First-principles data

## β-Li3TaO4, ruthenium replacing tantalum (Ru_{Ta}), 1/4 substitution
GGA-PBEsol results
net spin moment of the cell: 3 μB

## WTi2SiC4 [P3m1], chromium replacing tungsten (Cr_{W}), 1/4 substitution
r²SCAN results
substitution energy: -0.8 eV